With PET-OMAD-S (machine-learned potential), we obtain for Sc2GaN3 (I4/mmm) a GH of 148.4 GPa, a modulus of elasticity (Hill average) of 358.5 GPa, a c11 of 408.6 GPa, a c12 of 58.38 GPa, a c13 of 136.1 GPa and a c33 of 360.2 GPa.
With PET-OMAD-S (machine-learned potential), we obtain for C14 Laves phase BaMg2 a GH of 10.33 GPa, a modulus of elasticity (Hill average) of 26.54 GPa, a c11 of 33.77 GPa, a c12 of 13.98 GPa, a c13 of 13.72 GPa and a c33 of 34.86 GPa.